Relaxed structures from a DFT study of these cases:
- the reaction Sn(OCH3)* + F* + CH3OH(g) → Sn(OCH3)2* + HF(g) at a top Sn atom (originally bonded to 5 O and 1 F) on fluorinated rutile SnO2(110), with 9.3 F per nm²
- the reaction Sn(OCH3)2* + 2 F* → Sn vacancy + SnF2(OCH3)2(g) at a top Sn atom (originally bonded to 5 O and 1 F) on fluorinated rutile SnO2(110), with 9.3 F per nm²
- the reaction Sn* + 4 F* → Sn vacancy + SnF4(g) at a top Sn atom (originally bonded to 5 O and 1 F) on fluorinated rutile SnO2(110), with 9.3 F per nm²
- the reaction Sn* + 4 F* + 2 CH3OH(g) → Sn vacancy + SnF2(OCH3)2(g) + 2 HF(g) at a top Sn atom (originally bonded to 5 O and 1 F) on fluorinated rutile SnO2(110), with 9.3 F per nm²
- the reaction Sn(OCH3)* + F* + Si(CH3)3(OCH3)(g) → Sn(OCH3)2* + SiF(CH3)3(g) at a top Sn atom (originally bonded to 5 O and 1 F) on fluorinated rutile SnO2(110), with 9.3 F per nm²
- the reaction Sn* + 4 F* + 2 Si(CH3)3(OCH3)(g) → Sn vacancy + SnF2(OCH3)2(g) + 2 SiF(CH3)3(g) at a top Sn atom (originally bonded to 5 O and 1 F) on fluorinated rutile SnO2(110), with 9.3 F per nm²
- a top Sn atom (originally bonded to 5 O and 1 F) carrying 1 OCH3 (the surface has 1 F fewer) on fluorinated rutile SnO2(110), with 9.3 F per nm²
- a top Sn atom (originally bonded to 5 O and 1 F) carrying 2 OCH3 (the surface has 2 F fewer) on fluorinated rutile SnO2(110), with 9.3 F per nm²

They can include metastable forms and reference structures, such as a clean host or a free molecule. Learned potentials proposed many of the starting structures, and made any amorphous part.

A slab (C2F22H6O86Sn48), relaxed in r2SCAN+rVV10 with the first 78 atoms held:
164
Lattice="11.7086 0 0 4.0184 10.9974 0 0 0 35" pbc="T T F"
F 2.622 1.834 6.001
F 5.241 3.667 6.001
F 7.865 5.499 6.001
F 10.487 7.33 6.001
F 13.108 9.16 6
F 4.019 10.996 6
F 7.162 0.92 6.77
F 9.783 2.751 6.77
F 12.404 4.586 6.769
F 3.317 6.419 6.77
F 5.939 8.251 6.77
F 8.559 10.085 6.769
Sn 11.705 0.003 7.896
Sn 2.618 1.837 7.897
Sn 5.239 3.67 7.898
Sn 7.86 5.502 7.898
Sn 10.481 7.336 7.897
Sn 13.102 9.168 7.897
O 9.626 0.187 8.003
O 4.697 1.655 8.011
O 12.247 2.02 8.004
O 7.318 3.487 8.01
O 3.159 3.853 8.006
O 9.939 5.321 8.011
O 5.781 5.686 8.006
O 12.56 7.154 8.012
O 8.402 7.519 8.005
O 3.473 8.987 8.01
O 11.023 9.352 8.005
O 6.094 10.82 8.011
Sn 5.851 0.004 8.1
Sn 8.472 1.837 8.101
Sn 11.093 3.67 8.098
Sn 13.714 5.503 8.1
Sn 4.627 7.336 8.1
Sn 7.248 9.169 8.099
O 7.161 0.921 9.353
O 9.782 2.755 9.352
O 12.402 4.587 9.352
O 3.316 6.42 9.352
O 5.937 8.254 9.352
O 8.558 10.087 9.352
O 11.704 0.006 9.982
O 2.617 1.838 9.983
O 5.239 3.671 9.983
O 7.86 5.503 9.983
O 10.481 7.336 9.983
O 13.102 9.17 9.983
Sn 1.308 0.92 11.277
Sn 3.929 2.753 11.277
Sn 6.55 4.586 11.278
Sn 9.171 6.419 11.278
Sn 11.792 8.252 11.277
Sn 14.413 10.085 11.277
O 9.217 0.772 11.363
Sn 7.162 0.921 11.416
O 5.106 1.071 11.364
O 11.839 2.604 11.364
Sn 9.783 2.753 11.415
O 7.727 2.903 11.363
O 2.751 4.437 11.364
Sn 12.404 4.586 11.414
O 10.348 4.736 11.364
O 5.373 6.27 11.362
Sn 3.317 6.42 11.415
O 12.969 6.569 11.362
O 7.994 8.103 11.363
Sn 5.938 8.252 11.415
O 3.882 8.402 11.363
O 10.614 9.936 11.362
Sn 8.559 10.085 11.415
O 6.503 10.235 11.362
O 11.706 0.004 12.594
O 2.618 1.837 12.595
O 5.239 3.671 12.595
O 7.86 5.504 12.595
O 10.482 7.336 12.595
O 13.102 9.169 12.594
O 7.141 0.904 13.415
O 9.77 2.742 13.441
O 12.419 4.595 13.451
O 3.317 6.418 13.461
O 5.944 8.254 13.454
O 8.578 10.096 13.47
Sn 2.617 1.843 14.64
Sn 5.245 3.661 14.645
Sn 7.859 5.497 14.632
Sn 10.482 7.339 14.634
Sn 13.1 9.176 14.642
Sn 4.017 10.995 14.635
O 9.665 0.15 14.666
O 4.658 1.693 14.696
Sn 8.425 1.799 14.739
O 12.267 1.987 14.695
O 7.295 3.53 14.66
Sn 11.093 3.672 14.707
O 3.184 3.826 14.71
O 9.92 5.356 14.686
O 5.805 5.652 14.713
O 12.54 7.183 14.711
O 8.425 7.474 14.713
O 3.451 9.015 14.701
O 11.049 9.305 14.699
O 6.07 10.858 14.712
Sn 5.882 0.029 14.832
Sn 13.716 5.504 14.79
Sn 4.633 7.338 14.774
Sn 7.264 9.176 14.76
O 7.186 0.942 16.047
O 9.757 2.774 15.983
O 12.37 4.562 16.071
O 3.317 6.422 16.072
O 5.948 8.268 16.058
O 8.575 10.065 16.077
O 11.668 0.035 16.718
O 2.608 1.853 16.723
O 5.281 3.64 16.726
O 7.9 5.426 16.721
O 10.48 7.328 16.719
O 13.096 9.199 16.718
Sn 1.305 0.911 17.953
Sn 3.962 2.725 17.993
Sn 9.734 2.728 17.953
O 2.763 4.384 18.04
Sn 6.554 4.584 17.984
O 5.408 6.259 18.012
Sn 9.162 6.421 17.962
O 12.93 6.577 18.034
O 8.023 8.075 18.05
Sn 11.791 8.264 17.961
O 3.861 8.448 18.036
Sn 14.39 10.106 17.997
O 5.127 1.084 18.062
O 11.784 2.549 18.138
O 10.282 4.708 18.147
Sn 3.32 6.418 18.145
Sn 5.936 8.266 18.141
Sn 8.585 10.095 18.135
O 6.494 10.274 18.054
O 9.239 0.795 18.165
Sn 12.405 4.572 18.152
O 10.669 9.925 18.229
O 7.755 2.945 18.387
Sn 7.11 0.899 19.016
F 2.58 1.844 19.301
F 5.118 3.898 19.276
F 7.837 5.568 19.317
F 10.492 7.28 19.297
F 13.206 8.991 19.281
F 4.045 10.986 19.312
F 3.307 6.409 20.046
F 5.943 8.253 20.045
F 12.347 4.54 20.06
F 8.603 10.101 20.051
O 8.27 0.137 20.444
O 5.996 1.799 20.401
H 6.885 3.529 21.162
H 11.549 9.351 21.232
C 6.584 2.519 21.467
C 11.679 10.404 21.502
H 10.701 10.804 21.782
H 7.458 2.013 21.886
H 5.827 2.619 22.249
H 12.35 10.456 22.363

A slab (C2F22H6O86Sn48), relaxed in r2SCAN+rVV10 with the first 78 atoms held:
164
Lattice="11.7086 0 0 4.0184 10.9974 0 0 0 35" pbc="T T F"
F 2.622 1.834 6.001
F 5.241 3.667 6.001
F 7.865 5.499 6.001
F 10.487 7.33 6.001
F 13.108 9.16 6
F 4.019 10.996 6
F 7.162 0.92 6.77
F 9.783 2.751 6.77
F 12.404 4.586 6.769
F 3.317 6.419 6.77
F 5.939 8.251 6.77
F 8.559 10.085 6.769
Sn 11.705 0.003 7.896
Sn 2.618 1.837 7.897
Sn 5.239 3.67 7.898
Sn 7.86 5.502 7.898
Sn 10.481 7.336 7.897
Sn 13.102 9.168 7.897
O 9.626 0.187 8.003
O 4.697 1.655 8.011
O 12.247 2.02 8.004
O 7.318 3.487 8.01
O 3.159 3.853 8.006
O 9.939 5.321 8.011
O 5.781 5.686 8.006
O 12.56 7.154 8.012
O 8.402 7.519 8.005
O 3.473 8.987 8.01
O 11.023 9.352 8.005
O 6.094 10.82 8.011
Sn 5.851 0.004 8.1
Sn 8.472 1.837 8.101
Sn 11.093 3.67 8.098
Sn 13.714 5.503 8.1
Sn 4.627 7.336 8.1
Sn 7.248 9.169 8.099
O 7.161 0.921 9.353
O 9.782 2.755 9.352
O 12.402 4.587 9.352
O 3.316 6.42 9.352
O 5.937 8.254 9.352
O 8.558 10.087 9.352
O 11.704 0.006 9.982
O 2.617 1.838 9.983
O 5.239 3.671 9.983
O 7.86 5.503 9.983
O 10.481 7.336 9.983
O 13.102 9.17 9.983
Sn 1.308 0.92 11.277
Sn 3.929 2.753 11.277
Sn 6.55 4.586 11.278
Sn 9.171 6.419 11.278
Sn 11.792 8.252 11.277
Sn 14.413 10.085 11.277
O 9.217 0.772 11.363
Sn 7.162 0.921 11.416
O 5.106 1.071 11.364
O 11.839 2.604 11.364
Sn 9.783 2.753 11.415
O 7.727 2.903 11.363
O 2.751 4.437 11.364
Sn 12.404 4.586 11.414
O 10.348 4.736 11.364
O 5.373 6.27 11.362
Sn 3.317 6.42 11.415
O 12.969 6.569 11.362
O 7.994 8.103 11.363
Sn 5.938 8.252 11.415
O 3.882 8.402 11.363
O 10.614 9.936 11.362
Sn 8.559 10.085 11.415
O 6.503 10.235 11.362
O 11.706 0.004 12.594
O 2.618 1.837 12.595
O 5.239 3.671 12.595
O 7.86 5.504 12.595
O 10.482 7.336 12.595
O 13.102 9.169 12.594
O 7.141 0.903 13.416
O 9.769 2.742 13.44
O 12.42 4.595 13.45
O 3.317 6.418 13.461
O 5.944 8.253 13.454
O 8.579 10.096 13.47
Sn 2.617 1.842 14.639
Sn 5.246 3.661 14.645
Sn 7.859 5.497 14.631
Sn 10.482 7.339 14.633
Sn 13.1 9.176 14.642
Sn 4.017 10.994 14.635
O 9.665 0.15 14.667
O 4.658 1.693 14.695
Sn 8.425 1.799 14.74
O 12.267 1.987 14.695
O 7.296 3.53 14.661
Sn 11.094 3.672 14.706
O 3.184 3.826 14.711
O 9.92 5.356 14.685
O 5.805 5.652 14.714
O 12.54 7.183 14.711
O 8.425 7.474 14.713
O 3.451 9.015 14.699
O 11.049 9.305 14.7
O 6.07 10.857 14.71
Sn 5.882 0.029 14.832
Sn 13.716 5.504 14.79
Sn 4.633 7.338 14.774
Sn 7.264 9.176 14.76
O 7.184 0.943 16.05
O 9.757 2.776 15.982
O 12.371 4.561 16.07
O 3.317 6.422 16.072
O 5.948 8.267 16.059
O 8.575 10.065 16.077
O 11.669 0.033 16.718
O 2.607 1.853 16.722
O 5.282 3.639 16.726
O 7.9 5.426 16.72
O 10.48 7.327 16.718
O 13.096 9.199 16.718
Sn 1.305 0.91 17.953
Sn 3.961 2.725 17.991
Sn 9.736 2.729 17.952
O 2.763 4.383 18.039
Sn 6.554 4.584 17.984
O 5.408 6.257 18.011
Sn 9.163 6.42 17.962
O 12.93 6.576 18.032
O 8.023 8.075 18.048
Sn 11.792 8.263 17.96
O 3.863 8.448 18.036
Sn 14.389 10.105 17.998
O 5.126 1.084 18.066
O 11.786 2.549 18.137
O 10.283 4.709 18.148
Sn 3.32 6.418 18.145
Sn 5.936 8.265 18.141
Sn 8.584 10.094 18.135
O 6.494 10.272 18.055
O 9.241 0.796 18.155
Sn 12.406 4.572 18.151
O 10.668 9.925 18.223
O 7.756 2.945 18.384
Sn 7.11 0.9 19.007
F 2.579 1.845 19.299
F 5.119 3.891 19.276
F 7.837 5.567 19.317
F 10.491 7.281 19.298
F 13.211 8.98 19.28
F 4.044 10.987 19.313
F 3.309 6.406 20.046
F 5.946 8.247 20.046
F 12.348 4.539 20.059
F 8.606 10.096 20.051
O 8.275 0.118 20.421
O 6.015 1.796 20.409
H 11.156 9.475 21.065
H 6.728 3.577 21.223
C 6.629 2.512 21.464
C 11.681 10.354 21.455
H 7.618 2.12 21.72
H 10.961 10.939 22.032
H 12.482 10.013 22.115
H 5.983 2.427 22.342

A slab (C2F22H6O86Sn48), relaxed in r2SCAN+rVV10 with the first 78 atoms held:
164
Lattice="11.7086 0 0 4.0184 10.9974 0 0 0 35" pbc="T T F"
F 2.622 1.834 6.001
F 5.241 3.667 6.001
F 7.865 5.499 6.001
F 10.487 7.33 6.001
F 13.108 9.16 6
F 4.019 10.996 6
F 7.162 0.92 6.77
F 9.783 2.751 6.77
F 12.404 4.586 6.769
F 3.317 6.419 6.77
F 5.939 8.251 6.77
F 8.559 10.085 6.769
Sn 11.705 0.003 7.896
Sn 2.618 1.837 7.897
Sn 5.239 3.67 7.898
Sn 7.86 5.502 7.898
Sn 10.481 7.336 7.897
Sn 13.102 9.168 7.897
O 9.626 0.187 8.003
O 4.697 1.655 8.011
O 12.247 2.02 8.004
O 7.318 3.487 8.01
O 3.159 3.853 8.006
O 9.939 5.321 8.011
O 5.781 5.686 8.006
O 12.56 7.154 8.012
O 8.402 7.519 8.005
O 3.473 8.987 8.01
O 11.023 9.352 8.005
O 6.094 10.82 8.011
Sn 5.851 0.004 8.1
Sn 8.472 1.837 8.101
Sn 11.093 3.67 8.098
Sn 13.714 5.503 8.1
Sn 4.627 7.336 8.1
Sn 7.248 9.169 8.099
O 7.161 0.921 9.353
O 9.782 2.755 9.352
O 12.402 4.587 9.352
O 3.316 6.42 9.352
O 5.937 8.254 9.352
O 8.558 10.087 9.352
O 11.704 0.006 9.982
O 2.617 1.838 9.983
O 5.239 3.671 9.983
O 7.86 5.503 9.983
O 10.481 7.336 9.983
O 13.102 9.17 9.983
Sn 1.308 0.92 11.277
Sn 3.929 2.753 11.277
Sn 6.55 4.586 11.278
Sn 9.171 6.419 11.278
Sn 11.792 8.252 11.277
Sn 14.413 10.085 11.277
O 9.217 0.772 11.363
Sn 7.162 0.921 11.416
O 5.106 1.071 11.364
O 11.839 2.604 11.364
Sn 9.783 2.753 11.415
O 7.727 2.903 11.363
O 2.751 4.437 11.364
Sn 12.404 4.586 11.414
O 10.348 4.736 11.364
O 5.373 6.27 11.362
Sn 3.317 6.42 11.415
O 12.969 6.569 11.362
O 7.994 8.103 11.363
Sn 5.938 8.252 11.415
O 3.882 8.402 11.363
O 10.614 9.936 11.362
Sn 8.559 10.085 11.415
O 6.503 10.235 11.362
O 11.706 0.004 12.594
O 2.618 1.837 12.595
O 5.239 3.671 12.595
O 7.86 5.504 12.595
O 10.482 7.336 12.595
O 13.102 9.169 12.594
O 7.138 0.909 13.445
O 9.783 2.76 13.43
O 12.419 4.6 13.449
O 5.927 8.252 13.449
O 3.318 6.424 13.46
O 8.562 10.093 13.451
Sn 11.7 0.011 14.614
Sn 2.619 1.833 14.632
Sn 5.24 3.67 14.63
Sn 7.858 5.513 14.616
O 9.639 0.145 14.695
O 4.672 1.69 14.691
Sn 8.452 1.829 14.706
O 12.272 1.996 14.658
O 7.299 3.527 14.665
Sn 11.11 3.683 14.722
O 3.183 3.817 14.688
O 9.922 5.357 14.715
O 5.801 5.65 14.681
O 12.542 7.179 14.681
Sn 10.495 7.346 14.689
O 8.442 7.487 14.705
O 3.44 9.024 14.739
Sn 7.247 9.172 14.748
Sn 13.087 9.159 14.686
O 11.041 9.325 14.678
O 6.061 10.855 14.676
Sn 5.846 0.002 14.802
Sn 2.012 5.503 14.782
Sn 4.625 7.336 14.785
O 9.805 2.712 15.962
O 5.979 8.223 16.042
O 8.51 10.115 16.048
O 7.164 0.98 16.057
O 12.399 4.57 16.079
O 3.316 6.395 16.075
O 11.714 0.068 16.668
O 2.59 1.87 16.703
O 5.243 3.663 16.697
O 7.845 5.482 16.67
O 10.551 7.345 16.789
O 13.037 9.142 16.788
O 10.582 9.972 17.823
Sn 9.794 2.694 17.948
Sn 6.546 4.58 17.943
Sn 9.165 6.388 17.885
O 3.946 8.404 17.898
Sn 14.474 10.048 17.858
Sn 1.33 0.907 17.959
Sn 3.916 2.772 17.956
O 7.764 2.952 18.032
O 10.283 4.64 18.015
O 5.4 6.217 18.046
O 8.036 8.067 18.043
O 6.486 10.256 18.011
O 9.276 0.745 18.07
O 5.064 1.136 18.055
O 11.829 2.542 18.14
O 2.756 4.412 18.091
O 12.942 6.602 18.141
Sn 5.976 8.226 18.131
Sn 8.561 10.091 18.136
Sn 7.139 0.91 18.158
Sn 12.382 4.611 18.169
Sn 3.312 6.445 18.162
Sn 11.758 8.302 18.308
F 2.605 1.844 19.294
F 5.257 3.67 19.285
F 7.849 5.47 19.258
F 4.055 10.981 19.254
F 10.365 6.835 19.36
F 13.62 9.161 19.368
F 5.924 8.26 20.032
F 8.485 10.17 20.035
O 7.157 1.162 20.106
F 12.276 4.5 20.072
F 3.366 6.447 20.064
O 11.264 9.037 20.075
H 8.957 2.224 20.364
H 9.009 0.491 20.797
C 8.357 1.37 20.787
C 11.655 8.476 21.316
H 11.378 7.424 21.406
H 12.729 8.58 21.493
H 8.122 1.662 21.812
H 11.109 9.04 22.078

A slab (C2F22H6O86Sn48), relaxed in r2SCAN+rVV10 with the first 78 atoms held:
164
Lattice="11.7086 0 0 4.0184 10.9974 0 0 0 35" pbc="T T F"
F 2.622 1.834 6.001
F 5.241 3.667 6.001
F 7.865 5.499 6.001
F 10.487 7.33 6.001
F 13.108 9.16 6
F 4.019 10.996 6
F 7.162 0.92 6.77
F 9.783 2.751 6.77
F 12.404 4.586 6.769
F 3.317 6.419 6.77
F 5.939 8.251 6.77
F 8.559 10.085 6.769
Sn 11.705 0.003 7.896
Sn 2.618 1.837 7.897
Sn 5.239 3.67 7.898
Sn 7.86 5.502 7.898
Sn 10.481 7.336 7.897
Sn 13.102 9.168 7.897
O 9.626 0.187 8.003
O 4.697 1.655 8.011
O 12.247 2.02 8.004
O 7.318 3.487 8.01
O 3.159 3.853 8.006
O 9.939 5.321 8.011
O 5.781 5.686 8.006
O 12.56 7.154 8.012
O 8.402 7.519 8.005
O 3.473 8.987 8.01
O 11.023 9.352 8.005
O 6.094 10.82 8.011
Sn 5.851 0.004 8.1
Sn 8.472 1.837 8.101
Sn 11.093 3.67 8.098
Sn 13.714 5.503 8.1
Sn 4.627 7.336 8.1
Sn 7.248 9.169 8.099
O 7.161 0.921 9.353
O 9.782 2.755 9.352
O 12.402 4.587 9.352
O 3.316 6.42 9.352
O 5.937 8.254 9.352
O 8.558 10.087 9.352
O 11.704 0.006 9.982
O 2.617 1.838 9.983
O 5.239 3.671 9.983
O 7.86 5.503 9.983
O 10.481 7.336 9.983
O 13.102 9.17 9.983
Sn 1.308 0.92 11.277
Sn 3.929 2.753 11.277
Sn 6.55 4.586 11.278
Sn 9.171 6.419 11.278
Sn 11.792 8.252 11.277
Sn 14.413 10.085 11.277
O 9.217 0.772 11.363
Sn 7.162 0.921 11.416
O 5.106 1.071 11.364
O 11.839 2.604 11.364
Sn 9.783 2.753 11.415
O 7.727 2.903 11.363
O 2.751 4.437 11.364
Sn 12.404 4.586 11.414
O 10.348 4.736 11.364
O 5.373 6.27 11.362
Sn 3.317 6.42 11.415
O 12.969 6.569 11.362
O 7.994 8.103 11.363
Sn 5.938 8.252 11.415
O 3.882 8.402 11.363
O 10.614 9.936 11.362
Sn 8.559 10.085 11.415
O 6.503 10.235 11.362
O 11.706 0.004 12.594
O 2.618 1.837 12.595
O 5.239 3.671 12.595
O 7.86 5.504 12.595
O 10.482 7.336 12.595
O 13.102 9.169 12.594
O 12.427 4.555 13.448
O 3.324 6.407 13.446
O 5.942 8.241 13.446
O 7.181 0.885 13.466
O 9.805 2.718 13.463
O 8.575 10.08 13.451
Sn 2.635 1.831 14.628
O 7.307 3.491 14.606
Sn 5.268 3.664 14.648
O 9.929 5.334 14.616
Sn 7.872 5.48 14.63
Sn 10.475 7.315 14.642
Sn 13.104 9.154 14.627
Sn 4.025 10.99 14.628
O 9.653 0.143 14.709
O 4.697 1.69 14.673
O 12.278 1.981 14.72
O 3.212 3.813 14.737
O 5.808 5.643 14.701
O 12.531 7.176 14.67
O 8.425 7.475 14.693
O 3.449 9.012 14.659
O 11.043 9.306 14.728
O 6.079 10.85 14.652
Sn 5.862 0.003 14.781
Sn 8.478 1.82 14.776
Sn 11.095 3.662 14.772
Sn 2.01 5.494 14.756
Sn 4.631 7.33 14.766
Sn 7.253 9.162 14.756
O 12.396 4.596 16.047
O 3.287 6.446 16.041
O 5.922 8.281 16.044
O 8.529 10.14 16.045
O 7.151 0.97 16.124
O 9.724 2.794 16.096
O 2.716 1.761 16.685
O 5.417 3.591 16.75
O 7.929 5.347 16.65
O 10.476 7.201 16.708
O 13.106 9.133 16.686
O 4.05 10.957 16.682
O 9.283 0.731 17.912
Sn 1.355 0.883 17.922
O 11.952 2.535 17.904
Sn 3.992 2.733 17.923
O 2.816 4.378 17.941
O 5.346 6.265 17.913
O 8.018 8.077 17.918
Sn 11.79 8.167 17.904
O 10.601 9.788 17.923
Sn 14.432 10.048 17.929
Sn 6.577 4.689 18.042
Sn 9.135 6.344 18.02
Sn 12.456 4.541 18.127
O 10.38 4.684 18.118
Sn 3.316 6.408 18.123
O 12.962 6.548 18.05
Sn 5.959 8.221 18.135
O 3.87 8.42 18.053
Sn 8.549 10.043 18.109
O 6.489 10.242 18.066
Sn 7.216 0.731 18.208
O 5.15 1.069 18.191
Sn 9.91 2.684 18.159
O 7.72 2.857 18.713
F 13.126 9.073 19.23
F 0.001 0.004 19.251
F 2.655 1.834 19.253
F 5.133 3.768 19.293
O 7.799 5.62 19.269
F 10.513 7.318 19.286
O 7.735 0.297 20.037
F 10.261 2.448 20.025
F 12.543 4.454 20.025
F 3.356 6.34 20.024
F 5.941 8.222 20.035
F 8.558 9.99 20.017
C 7.59 2.964 20.245
H 6.592 2.627 20.494
H 7.744 4.009 20.484
H 8.343 2.333 20.683
H 10.691 9.83 21.073
C 11.02 10.865 21.173
H 6.116 0.48 21.365
H 11.7 10.947 22.024
